First-principles data

## Si0.5Ge0.5(100) (2×1), H-capped on every dimer atom, with 3.3 nm⁻² of the H exchanged for Cl, recoil ejection of SiCl from the surface, single trajectory, E_recoil = 9.558 eV, SiCl kicked collectively along the outward normal, 2 Si–Si + 1 Si–Ge bonds to the surface, Si depth 2.00 Å below the top atom, cell area 1.22 nm², 0 K
r2SCAN molecular dynamics results
attractive force drawing SiCl back to the surface after 9.69 fs: 3.33 eV/Å
attractive force drawing SiCl back to the surface after 20.1 fs: 4.44 eV/Å
attractive force drawing SiCl back to the surface after 33.47 fs: 3.24 eV/Å
attractive force drawing SiCl back to the surface after 48.68 fs: 1.84 eV/Å
attractive force drawing SiCl back to the surface after 64.08 fs: 1.56 eV/Å
attractive force drawing SiCl back to the surface after 86.08 fs: 1.01 eV/Å